{"formula": "α-cristobalite SiO2(101) with 4.9 single silanols per nm²", "case": "band of the bend of OH bonded to Si (mixed with the Si-O stretch of OH bonded to Si; motion of the slab's own bonds; the lower in wavenumber of 2 such; 4 modes per cell) at the reacting site after the step O-MoOCl3* + H2O → O-MoOCl2(OH)* + HCl (earlier: MoOCl4 binds at O-H and loses Cl as HCl), 1.6 nm² cell", "xc": "PBEsol", "remark": "not checked against measurements; the product may have lower forms", "IR intensity per cell from the dynamic dipole normal to the surface [km/mol]": 280}